Computed values

[r2SCAN shifted to the HSE06 gap+SOC] cubic antiperovskite Sr3BiN: direct absorption at 589 nm = 15 per μm, efficiency of an ideal solar cell 0.5 μm thick by direct absorption = 22.7 %
[r2SCAN shifted to the HSE06 gap+SOC] Rb2NaScAt6 [Fm-3m, No. 225]: direct absorption at 589 nm = 0.00 per μm, efficiency of an ideal solar cell 0.5 μm thick by direct absorption = 12.5 %
[r2SCAN shifted to the HSE06 gap] Cs2KRuF6 [Fm-3m, No. 225]: direct absorption at 589 nm = 0.00 per μm, efficiency of an ideal solar cell 0.5 μm thick by direct absorption = 0.0 %
[r2SCAN shifted to the HSE06 gap] Ba2HfTiS6 [Fm-3m]: direct absorption at 589 nm = 23 per μm, efficiency of an ideal solar cell 0.5 μm thick by direct absorption = 19.0 %
[r2SCAN shifted to the HSE06 gap] Sc3Ag3Sb4 [I-43d]: direct absorption at 589 nm = 93 per μm, efficiency of an ideal solar cell 0.5 μm thick by direct absorption = 20.2 %
[r2SCAN shifted to the HSE06 gap] half-Heusler LiAlGe: direct absorption at 589 nm = 0.00 per μm, efficiency of an ideal solar cell 0.5 μm thick by direct absorption = 1.3 %
[r2SCAN+rVV10 shifted to the HSE06 gap] Ag3VSe4 [P-43m, No. 215]: direct absorption at 589 nm = 3.8 per μm, efficiency of an ideal solar cell 0.5 μm thick by direct absorption = 16.0 %
[r2SCAN shifted to the HSE06 gap] Y3Cu3Sb4 [I-43d, No. 220]: direct absorption at 589 nm = 55 per μm, efficiency of an ideal solar cell 0.5 μm thick by direct absorption = 18.0 %
[r2SCAN+U shifted to the HSE06 gap] CeFeF6 [Fm-3m]: direct absorption at 589 nm = 0.00 per μm, efficiency of an ideal solar cell 0.5 μm thick by direct absorption = 0.0 %
[r2SCAN shifted to the HSE06 gap+SOC] Sr3BiI3 [Pm-3m, No. 221]: direct absorption at 589 nm = 9.0 per μm, efficiency of an ideal solar cell 0.5 μm thick by direct absorption = 32.3 %
[r2SCAN+rVV10 shifted to the HSE06 gap] Ce3Au3Sb4 [I-43d, No. 220]: direct absorption at 589 nm = 37 per μm, efficiency of an ideal solar cell 0.5 μm thick by direct absorption = 24.0 %
[r2SCAN shifted to the HSE06 gap+SOC] double perovskite Cs2BiCuCl6 [Fm-3m, No. 225]: direct absorption at 589 nm = 0.00 per μm, efficiency of an ideal solar cell 0.5 μm thick by direct absorption = 9.9 %
[r2SCAN shifted to the HSE06 gap] half-Heusler yttrium palladium bismuthide [F-43m, No. 216]: direct absorption at 589 nm = 39 per μm, efficiency of an ideal solar cell 0.5 μm thick by direct absorption = 5.2 %
[r2SCAN+rVV10 shifted to the HSE06 gap] Na3VSe4 [P-43m, No. 215]: direct absorption at 589 nm = 0.00 per μm, efficiency of an ideal solar cell 0.5 μm thick by direct absorption = 5.6 %
[r2SCAN shifted to the HSE06 gap] LiYPdGe [F-43m, No. 216]: direct absorption at 589 nm = 41 per μm, efficiency of an ideal solar cell 0.5 μm thick by direct absorption = 13.3 %
[r2SCAN+rVV10 shifted to the HSE06 gap] Sr4P2Te [Fd-3m, No. 227]: direct absorption at 589 nm = 0.00 per μm, efficiency of an ideal solar cell 0.5 μm thick by direct absorption = 5.9 %
[r2SCAN shifted to the HSE06 gap] dicopper oxide (Cu2O) [Fd-3m, No. 227]: direct absorption at 589 nm = 0.00 per μm, efficiency of an ideal solar cell 0.5 μm thick by direct absorption = 1.3 %
[r2SCAN+rVV10 shifted to the HSE06 gap] Rb2SBr6 [Fm-3m]: direct absorption at 589 nm = 0.00 per μm, efficiency of an ideal solar cell 0.5 μm thick by direct absorption = 12.7 %
[r2SCAN shifted to the HSE06 gap] cadmium indium sulfide (CdIn2S4) [Fd-3m, No. 227]: direct absorption at 589 nm = 0.00 per μm, efficiency of an ideal solar cell 0.5 μm thick by direct absorption = 10.0 %
[r2SCAN shifted to the HSE06 gap] Ca14Zn4Al12O35 [F23, No. 196]: direct absorption at 589 nm = 7.0 per μm, efficiency of an ideal solar cell 0.5 μm thick by direct absorption = 7.9 %
[r2SCAN shifted to the HSE06 gap] EuRuCdH6 [F-43m]: direct absorption at 589 nm = 12 per μm, efficiency of an ideal solar cell 0.5 μm thick by direct absorption = 27.3 %
[r2SCAN+rVV10 shifted to the HSE06 gap] Na3AsSe4 [I-43m]: direct absorption at 589 nm = 0.29 per μm, efficiency of an ideal solar cell 0.5 μm thick by direct absorption = 9.5 %
[r2SCAN shifted to the HSE06 gap] RhSbTe [P213]: direct absorption at 589 nm = 44 per μm, efficiency of an ideal solar cell 0.5 μm thick by direct absorption = 20.4 %
[r2SCAN shifted to the HSE06 gap+SOC] Fr2TlAlH6 [Fm-3m, No. 225]: direct absorption at 589 nm = 0.00 per μm, efficiency of an ideal solar cell 0.5 μm thick by direct absorption = 14.5 %
[r2SCAN shifted to the HSE06 gap] Ba2NpAmO6 [Fm-3m, No. 225]: direct absorption at 589 nm = 0.00 per μm, efficiency of an ideal solar cell 0.5 μm thick by direct absorption = 12.8 %
[r2SCAN shifted to the HSE06 gap+SOC] spinel Y2MgTe4: direct absorption at 589 nm = 0.91 per μm, efficiency of an ideal solar cell 0.5 μm thick by direct absorption = 10.7 %
[r2SCAN shifted to the HSE06 gap] potassium silicide (KSi) [P-43n, No. 218]: direct absorption at 589 nm = 3.8 per μm, efficiency of an ideal solar cell 0.5 μm thick by direct absorption = 25.1 %
[r2SCAN+U+rVV10 shifted to the HSE06 gap] CsMoCl6 [R3m]: direct absorption at 589 nm = 1.4 per μm, efficiency of an ideal solar cell 0.5 μm thick by direct absorption = 21.3 %
[r2SCAN+rVV10 shifted to the HSE06 gap] Cs2PuBr6 [Fm-3m, No. 225]: direct absorption at 589 nm = 0.00 per μm, efficiency of an ideal solar cell 0.5 μm thick by direct absorption = 7.8 %
[r2SCAN shifted to the HSE06 gap] half-Heusler VCoSn [F-43m, No. 216]: direct absorption at 589 nm = 120 per μm, efficiency of an ideal solar cell 0.5 μm thick by direct absorption = 17.9 %
[r2SCAN shifted to the HSE06 gap] K4YNp3O12 [Im-3m]: direct absorption at 589 nm = 0.00 per μm, efficiency of an ideal solar cell 0.5 μm thick by direct absorption = 5.5 %
[r2SCAN+rVV10 shifted to the HSE06 gap] Cs2PaUSe6 [Fm-3m, No. 225]: direct absorption at 589 nm = 24 per μm, efficiency of an ideal solar cell 0.5 μm thick by direct absorption = 30.8 %